When SnCdLi₂Se₂Te₂ (C2) is calculated with GGA-PBEsol (remark: doubtful), the average ε_∞ is 7.656 and the long-wavelength index of refraction (isotropic average) is 2.767.